First-principles data

Calculations on Ge$_{4}$Na$_{3}$Pt$_{4}$ (I$\bar{4}$3m) with DFT-r2SCAN yield a density of 8.50 g/cm³, a decomposition energy ΔE$_{d}$ (compound minus competing phases) of -22 meV/atom, an E$_{coh}$ of 4.31 eV atom⁻¹ and a total density of states (TDOS) at E$_{F}$ of 0.26 per eV per atom.
Calculations on AsHfNZn (R$\bar{3}$m) with DFT-r2SCAN yield a total magnetic moment per atom of 0.0 Bohr magnetons per atom.
Calculations on Mg3In2SnTe8 (P-4) with DFT-HSE06 yield a computed E$_{g}$^dir of 1.18 eV.
With DFT-HSE06, we obtain for cesium ditungstate (P2$_{1}$/c) a computed E$_{g}$^dir of 4.51 eV.
With DFT-r2SCAN, we obtain for FeSi-type osmium monosilicide(201) (P2$_{1}$3) a γ$_{surf}$ of 2.4 J m-2.
Calculations on Li$_{2}$N$_{4}$Zr$_{3}$ (R$\bar{3}$m) with DFT-r2SCAN yield a bulk modulus K of 183 GPa.
With DFT-HSE06, we obtain for Ca$_{7}$MgO$_{12}$V$_{4}$ (P3m1) a computed band gap of 3.1 eV.
Calculations on BiO$_{3}$Rb (R$\bar{3}$) with DFT-HSE06 yield a computed band gap of 2.5 eV.
With DFT-r2SCAN, we obtain for BaLa$_{2}$O$_{4}$(100) (Fd$\bar{3}$m) a γ$_{surf}$ of 0.8 J m-2.
With r2SCAN+D4, we obtain for GaSe$_{27}$Ta$_{52}$ (I4) an exfoliation energy of 6.5 meV Å⁻².
With DFT-r2SCAN, we obtain for ScInSe2 (P63/mmc) a computed band gap of 0.4 eV.
With DFT-PBEsol, we obtain for CaGa$_{2}$Mg$_{3}$Pt$_{2}$ (P3m1) a density of 6.94 g/cm³, a decomposition energy ΔE$_{d}$ (compound minus competing phases) of 47 meV/atom and a total density of states (TDOS) at E$_{F}$ of 0.35 per eV per atom.
With DFT-PBEsol, we obtain for AlPtSi (F$\bar{4}$3m) a G of 40 GPa and an elastic modulus of 110 GPa.
Calculations on HfO$_{2}$Sc (P$\bar{3}$m1) with DFT-r2SCAN yield a density of 8.32 g/cm³, a decomposition energy ΔE$_{d}$ (compound minus competing phases) of 142 meV/atom, an E$_{coh}$ of 7.01 eV atom⁻¹ and a total density of states (TDOS) at E$_{F}$ of 0.14 per eV per atom.
With DFT-r2SCAN, we obtain for C$_{2}$N$_{3}$Ti$_{8}$ (C2/m) a bulk modulus K of 192 GPa.
With DFT-HSE06, we obtain for barium fluorochloride (Pnma) a computed E$_{g}$^dir of 7.18 eV.